DFT results

| Formula | Space group | Method | Remark | Energy of mixing from Fe2NiZnN and Co2NiZnN in the P4/mmm structure [meV/atom] |
|---|---|---|---|---|
| Fe3CoNi2Zn2N2 | Fmmm | PET-OMat-S (machine-learned potential) | doubtful: the cell and its end members may not have kept one structure | 1.034 |